Simulation summary

[optB88-vdW//rev-vdW-DF2] the reaction SiClI2* → SiI2* + Cl* on Si-terminated IrSi(011) (axes b < a < c) (remark: not checked against measurements): surface reaction energy ΔE, each adsorbate in its own cell = -0.65 eV
[RPBE//rev-vdW-DF2] surface decomposition of SiFI₃* to SiFI₂* + I* on the Si termination of TaSi₂(101̄2) (remark: the reactant is unbound in this method, so this means little): activation barrier relative to the adsorbed reactant = 0.29 eV
[r2SCAN+rVV10//rev-vdW-DF2] reaction Ni(acac)2* → Ni(acac)* + acac* on Al/Ni-terminated NiAl(110) precovered with 12.2 Al per nm², 1.64 nm² cell, acac: acetylacetonate (remark: the same calculation in rev-vdW-DF2 missed its lab check on clean surfaces' barriers; the barrier may be far too high, as the path may not begin at the reactant's lowest pose; the saddle has no imaginary mode on a rigid slab; the saddle is mainly another motion than the bond's breaking; it binds differently on the clean surface; the clean surface's value is doubtful): ΔΔE_TS (covered − clean, each vs. gas phase) = -1.39 eV
[HSE] interstitial O near the a-HfO₂/a-InGaZn₄O₇ interface, 3.3 Å into the amorphous InGaZn4O7 from interface 1, bonded to 1 O + 2 Zn at charge 0, bonded to 1 Hf + 3 Zn at charge -2 (remark: one site in one model): net spin moment of the cell at charge 0 = 0.00 Bohr magnetons, O–O bond length, the shortest bond of the O atom, in charge state 0 = 1.444 Å, IAO charge on the oxygen atom (q = 0) = -0.73 e
[r²SCAN] amorphous In-Ga-Zn oxide (In:Ga:Zn = 3:1:2), O vacancy holding one H (charge +1) (remark: not checked against measurements; a learned potential made the glass; without the cell's charged background, about 0.2 eV higher per unit of positive charge; with the core hole its sign may differ; some sites aren't minima in HSE06; some sites include a lasting rearrangement of the glass): average over 19 defect sites of the mean initial-state O 1s core-level binding-energy shift of O atoms within 4 Å of the defect, relative to the same atoms without the defect = 0.07 eV, initial-state O 1s ⟨EB(with defect) − EB(without defect)⟩ over the same O atoms within 4 Å of the defect (minimum of 19 sites) = -0.20 eV, initial-state O 1s core-level shift (CLS) in binding energy, averaged over O within a 4 Å radius of the defect versus the same atoms in the pristine host, highest among 19 defect sites = 0.23 eV
[LAK + Boltzmann transport with a constant mean free path] HfOsGe (space group P-62m), r2SCAN structure (remark: the same calculation in r2SCAN missed its lab check; a component's sign depends on the scattering that is assumed; so anisotropic that a polycrystal's value can lie far from the mean): weak-field ordinary Hall coefficient at 295 K with the magnetic field along the a axis = -1.38 ×10⁻¹⁰ m³/C, ordinary Hall resistivity per unit field ρH/B at 295 K for weak B along c (negative for electron-like conduction) = -21.5 ×10⁻¹⁰ m³/C, ordinary ⟨RH⟩ (295 K, B → 0, orientation average) = -8.07 ×10⁻¹⁰ m³/C
[GGA-PBEsol] a 4-atom Sb cluster on bare monoclinic HfO2(-111), unreacted with the surface (remark: the same calculation in r2SCAN+rVV10 missed its lab check; the flat form isn't level): energy of the heaped or upright form less the flat-lying form = -0.54 eV
[HSE06 ΔSCF on r2SCAN+rVV10 geometries] gaseous (N,N'-diisopropylacetamidinato)copper dimer ([Cu(iPr-amd)]2), C atom (bonded to 2 N and C; one of 2 alike), isolated, in vacuum (remark: its lab check passed, but lacked some of these elements): binding energy Eb of the carbon 1s level with respect to the vacuum level on a scale anchored to one measured peak = 291.59 eV, EB(C 1s) − EB(C 1s of C bonded to 4 H in gas-phase CH₄) = 0.75 eV